* PdRh₄, (001)-oriented slab, thickness ≈ 14 Å, indexed as {110} in the underlying cubic cell, Pt substituted for the outermost Rh: DFT (PBEsol) N(E) within ~0.2 eV of EF 1.715 states/eV per atom
* trigonal Mo₂WS₃Se₃ (space group P3m1, #156), neutral S-on-Mo antisite (next to 3 S and 3 Se), 36-atom supercell, referenced to the pure elements: DFT (LDA) (remark: doubtful: it includes the strain energy of another functional's geometry) E_form 5.55 eV
* tetragonal GaIr₆Ru (space group P4/mmm, #123), Ga-site Zn, substituted fraction x = 1/4: DFT (PBEsol) energy of substitution 0.48 eV
* monoclinic CoCl₃ (space group C2/m, #12): DFT (LDA) CBM effective mass 1.85 m_0